Calculated properties

At the r2SCAN+rVV10 level, HPO3 (P21/c) shows an energy of formation of -1.85 eV per atom. When HPO3 (phase not stated) is measured, the formation enthalpy is -948.5 kJ/mol (single crystal, 298 K).